{"formula": "a-HfO₂/a-In₂O₃ stack", "case": "O atom (bonded to 3 In at 2.06 to 2.28 Å; 3.4 Å from the defect's centre; 5.4 Å into the amorphous In2O3 from the interface) at Al on In's site with added H (charge +1; 3.5 Å into the amorphous In2O3 from the interface) in a stack", "xc": "PBEsol ΔSCF on HSE06 geometries", "remark": "atoms' shifts narrowly missed their lab check; one small model of the interface; includes a wider rearrangement of the stack", "O 1s core-level shift with respect to the mean binding energy in the interior of a-In₂O₃ without the defect [eV]": -0.14, "O 1s binding energy shift due to initial-state effects, relative to the line averaged over the interior of the amorphous In₂O₃ before the defect is introduced [eV]": -0.12, "core-hole screening part of the oxygen 1s XPS peak shift from the mean position inside the defect-free amorphous In₂O₃ layer [eV]": -0.02}
{"formula": "monoclinic HfO2", "sg": "P21/c", "case": "Zr on Hf's site next to interstitial H, charge 0, spin 1/2, about C1 symmetry, nucleus: Hf with 7 O at 2.06 to 2.25 Å, 3.23 Å from the atom with the most spin", "xc": "DFT-HSE06", "remark": "hardly checked against measurements for such a metal; this charge is never the stable one; the isotropic part lacks core polarization", "hafnium-177 hyperfine interaction tensor eigenvalue closest to zero [MHz]": -5.43, "¹⁷⁷Hf A-tensor eigenvalue of intermediate magnitude [MHz]": -13.7, "¹⁷⁷Hf HFC principal value A_ii (greatest in magnitude) [MHz]": -15.9}